L12 titanium trialuminide (space group Pm-3m) (under uniaxial strain of +1% in the [110] direction) was studied in HSE12s (remark: without LO-TO splitting), where its highest zone-center phonon frequency equals 356 cm⁻¹.